1. non-crystalline In–Ga–Zn oxide with [In]:[Ga]:[Zn] = 3:1:2, In atom (bonded to 7 O at 2.10 to 2.64 Å), defect-free, quenched sample 7: HSE06 on r²SCAN geometries (remark: such values missed their lab check, which had only other elements; a learned potential made the glass) quadrupole coupling C_Q of ¹¹⁵In 281 MHz
2. non-crystalline In–Ga–Zn oxide with [In]:[Ga]:[Zn] = 5:1:3, In atom (bonded to 6 O at 2.12 to 2.48 Å), defect-free, quenched sample 2: LAK on r²SCAN geometries (remark: such values missed their lab check, which had only other elements; a learned potential made the glass) quadrupole coupling C_Q of ¹¹⁵In -157 MHz
3. non-crystalline In2O3, In atom (bonded to 6 O; 3.88 Å from the defect) at an O vacancy holding one H (charge -1; as H on metal; the missing O was bonded to 3 In; nearest metals In at 1.4 Å, In at 1.9 Å, In at 2.3 Å, In at 3.1 Å and In at 3.8 Å): HSE06 on r²SCAN geometries (remark: such values missed their lab check, which had only other elements; a learned potential made the glass; metals trap two of the electrons, and in HSE06 such forms are almost never as stable as charge +1; the sign means little, as η is near 1) quadrupole coupling C_Q of ¹¹⁵In -160 MHz
4. non-crystalline InGaZnO4 formed by cooling at 3 kelvin per picosecond, In atom (bonded to 6 O; 2.82 Å from the defect) at interstitial H (charge -1; as a hydroxyl; nearest metals Zn at 2.3 Å, Ga at 2.3 Å, In at 2.5 Å, Ga at 2.8 Å and In at 2.8 Å): HSE06 on r²SCAN geometries (remark: such values missed their lab check, which had only other elements; a learned potential made the glass; it may ionize in a larger cell; metals trap two of the electrons, and in HSE06 such forms are almost never as stable as charge +1) quadrupole coupling C_Q of ¹¹⁵In 215 MHz
5. non-crystalline In–Ga–Zn oxide with [In]:[Ga]:[Zn] = 4:1:1, In atom (bonded to 6 O; 3.57 Å from the defect) at interstitial H (charge +1; as a hydroxyl; nearest metals In at 2.5 Å, In at 2.6 Å, In at 2.8 Å, Ga at 3.1 Å and In at 3.1 Å): r2SCAN meta-GGA (remark: such values missed their lab check, which had only other elements; a learned potential made the glass) quadrupole coupling C_Q of ¹¹⁵In 121 MHz, field-gradient asymmetry η 0.80
6. non-crystalline In–Ga–Zn oxide with [In]:[Ga]:[Zn] = 1:1:2, In atom (bonded to 4 O; 3.83 Å from the defect) at interstitial H (charge -1; as a hydroxyl; nearest metals Zn at 2.3 Å, Zn at 2.4 Å, In at 2.5 Å, Zn at 2.8 Å and Zn at 3.1 Å): LAK on r²SCAN geometries (remark: such values missed their lab check, which had only other elements; a learned potential made the glass; metals trap two of the electrons, and in HSE06 such forms are almost never as stable as charge +1; the sign means little, as η is near 1) quadrupole coupling C_Q of ¹¹⁵In -316 MHz
7. amorphous In-Ga mixed oxide with a molar In-to-Ga ratio of 2:1, In atom (bonded to 6 O at 2.11 to 2.49 Å), defect-free, quenched sample 1: LAK on r²SCAN geometries (remark: such values missed their lab check, which had only other elements; a learned potential made the glass; the sign means little, as η is near 1) quadrupole coupling C_Q of ¹¹⁵In -190 MHz
8. amorphous In-Ga-Zn oxide (In:Ga:Zn = 2:1:2), In atom (bonded to 5 O; to 6 O without the defect; 2.59 Å from the defect) at an O vacancy holding one H (charge +1; as H on metal; the missing O was bonded to 2 In, 1 Ga and 1 Zn; nearest metals Zn at 1.9 Å, In at 2.2 Å, Ga at 2.4 Å, In at 2.6 Å and Zn at 3.1 Å): r2SCAN meta-GGA (remark: such values missed their lab check, which had only other elements; a learned potential made the glass) quadrupole coupling C_Q of ¹¹⁵In 196 MHz, field-gradient asymmetry η 0.68
9. amorphous In-Ga-Zn oxide (In:Ga:Zn = 10:1:1), In atom (bonded to 6 O at 2.11 to 2.30 Å) (the lower in coupling of 2 such), defect-free, quenched sample 3: LAK on r²SCAN geometries (remark: such values missed their lab check, which had only other elements; a learned potential made the glass) quadrupole coupling C_Q of ¹¹⁵In 111 MHz
10. non-crystalline In–Ga–Zn oxide with [In]:[Ga]:[Zn] = 2:1:1, In atom (bonded to 5 O; 3.53 Å from the defect) at an O vacancy (charge +2; the missing O was bonded to 2 In and 1 Zn; nearest metals In at 2.2 Å, Zn at 2.4 Å, In at 2.4 Å, In at 3.1 Å and Zn at 3.2 Å): r2SCAN meta-GGA (remark: such values missed their lab check, which had only other elements; a learned potential made the glass; the sign means little, as η is near 1) quadrupole coupling C_Q of ¹¹⁵In -309 MHz, field-gradient asymmetry η 0.90
11. amorphous In-Ga mixed oxide with a molar In-to-Ga ratio of 3:1, In atom (bonded to 4 O and 1 H; to 5 O without the defect; 1.97 Å from the defect) at interstitial H (charge -1; as H on metal; nearest metals In at 1.8 Å, In at 2.0 Å, Ga at 2.4 Å, In at 2.9 Å and In at 3.5 Å): r2SCAN meta-GGA (remark: such values missed their lab check, which had only other elements; a learned potential made the glass; usually not the lowest form at this charge; includes a lasting rearrangement of the glass) quadrupole coupling C_Q of ¹¹⁵In 362 MHz, field-gradient asymmetry η 0.26
12. amorphous In-Ga mixed oxide with a molar In-to-Ga ratio of 1:2, In atom (bonded to 5 O; 2.63 Å from the defect) at interstitial H (charge -1; as a hydroxyl; nearest metals In at 2.6 Å, In at 2.7 Å, Ga at 2.9 Å, Ga at 3.0 Å and Ga at 3.2 Å): r2SCAN meta-GGA (remark: such values missed their lab check, which had only other elements; a learned potential made the glass; metals trap two of the electrons, and in HSE06 such forms are almost never as stable as charge +1; includes a lasting rearrangement of the glass; the sign means little, as η is near 1) quadrupole coupling C_Q of ¹¹⁵In 311 MHz, field-gradient asymmetry η 0.91
13. amorphous In-Ga-Zn oxide (In:Ga:Zn = 3:1:1), In atom (bonded to 6 O at 2.14 to 2.37 Å), defect-free, quenched sample 3: r2SCAN meta-GGA (remark: such values missed their lab check, which had only other elements; a learned potential made the glass) quadrupole coupling C_Q of ¹¹⁵In -100 MHz, field-gradient asymmetry η 0.71
14. non-crystalline In–Ga–Zn oxide with [In]:[Ga]:[Zn] = 2:3:1, In atom (bonded to 6 O; 3.03 Å from the defect) at interstitial H (charge -1; as H on metal; nearest metals In at 1.8 Å, In at 2.1 Å, Ga at 2.9 Å, In at 3.0 Å and Ga at 3.4 Å): LAK on r²SCAN geometries (remark: such values missed their lab check, which had only other elements; a learned potential made the glass; usually not the lowest form at this charge) quadrupole coupling C_Q of ¹¹⁵In -148 MHz
15. non-crystalline In–Ga–Zn oxide with [In]:[Ga]:[Zn] = 4:2:3, In atom (bonded to 5 O and 1 H; to 5 O without the defect; 2.25 Å from the defect) at an O vacancy holding two H (charge +2; as one H on metal and a hydroxyl; the missing O was bonded to 3 In; nearest metals In at 2.1 Å, In at 2.5 Å, Zn at 2.8 Å, In at 2.9 Å and Zn at 3.4 Å): HSE06 on r²SCAN geometries (remark: such values missed their lab check, which had only other elements; a learned potential made the glass) quadrupole coupling C_Q of ¹¹⁵In -358 MHz
16. amorphous In-Zn oxide (In:Zn = 1:3), In atom (with a share of the trapped electrons; neighbours O at 2.16, 2.20, 2.27, 2.36 and 2.44 Å; nearest metal Zn at 3.07 Å; 1.9 Å from the defect) at an O vacancy (charge 0; the missing O was bonded to 2 In and 1 Zn; nearest metals Zn at 1.6 Å, In at 1.9 Å, In at 2.3 Å, Zn at 2.7 Å and Zn at 3.1 Å): r2SCAN meta-GGA (remark: such values missed their lab check, which had only other elements; a learned potential made the glass; it may ionize in a larger cell) quadrupole coupling C_Q of ¹¹⁵In 208 MHz, field-gradient asymmetry η 0.61
17. amorphous In-Zn mixed oxide with a molar In-to-Zn ratio of 1:5, In atom (bonded to 5 O at 2.06 to 2.30 Å), defect-free, quenched sample 1: LAK on r²SCAN geometries (remark: such values missed their lab check, which had only other elements; a learned potential made the glass) quadrupole coupling C_Q of ¹¹⁵In -221 MHz
18. amorphous In-Zn oxide (In:Zn = 2:1), In atom (bonded to 5 O at 2.10 to 2.25 Å), defect-free, quenched sample 1: LAK on r²SCAN geometries (remark: such values missed their lab check, which had only other elements; a learned potential made the glass; the sign means little, as η is near 1) quadrupole coupling C_Q of ¹¹⁵In -178 MHz
19. amorphous In-Zn mixed oxide with a molar In-to-Zn ratio of 1:1, In atom (neighbours O at 2.08, 2.18, 2.22 and 2.24 Å; H at 1.80 Å; nearest metal Zn at 3.00 Å; 1.8 Å from the defect) at an O vacancy holding two H (charge 0; as two H on metals; the missing O was bonded to 2 In and 1 Zn; nearest metals Zn at 1.9 Å, In at 2.0 Å, In at 2.1 Å, In at 3.1 Å and In at 3.4 Å): LAK on r²SCAN geometries (remark: such values missed their lab check, which had only other elements; a learned potential made the glass; includes a lasting rearrangement of the glass) quadrupole coupling C_Q of ¹¹⁵In -227 MHz, field-gradient asymmetry η 0.16
20. amorphous In-Ga mixed oxide with a molar In-to-Ga ratio of 1:1, In atom (bonded to 5 O; 3.87 Å from the defect) at an O vacancy holding one H (charge -1; as H on metal; the missing O was bonded to 4 In; nearest metals In at 2.1 Å, In at 2.3 Å, In at 2.3 Å, In at 2.6 Å and Ga at 3.1 Å): r2SCAN meta-GGA (remark: such values missed their lab check, which had only other elements; a learned potential made the glass; it may ionize in a larger cell; metals trap two of the electrons, and in HSE06 such forms are almost never as stable as charge +1) quadrupole coupling C_Q of ¹¹⁵In -122 MHz, field-gradient asymmetry η 0.53